monoclinic Al2AsIn6N7 (Cm), +2.25% shear strain between [001] and [010] by PET-OMAD-S (machine-learned potential) -> energy relative to the unstrained cell 1.025 meV/atom, shear stress 0.935 GPa
B2 AuCd, +2.4% biaxial strain in the (001) plane by DFT (PBEsol) (remark: doubtful: the k-mesh, or the interpolation on it, may be too coarse) -> energy relative to the unstrained cell 0.990 meV/atom, mean in-plane stress, positive in tension 0.826 GPa
tetragonal CdS2SeZn2 (I-4m2), -1% uniaxial strain along [100] by optB88-vdW -> energy relative to the unstrained cell 0.464 meV/atom, uniaxial stress, positive in tension -0.653 GPa
beta-Nb2N (P-31m), -1.2% biaxial strain in the (0001) plane by PET-OMAD-S (machine-learned potential) -> energy relative to the unstrained cell 3.930 meV/atom, mean in-plane stress, positive in tension -4.035 GPa